{"formula": "Pt10InGa", "sg": "C2/m", "xc": "OFR2", "average volume per atom [Å3/atom]": 15.3}
{"formula": "cubic NaCa4B3N6", "sg": "Im-3m", "xc": "PET-OMat-S (machine-learned potential)", "average volume per atom [Å3/atom]": 13.8}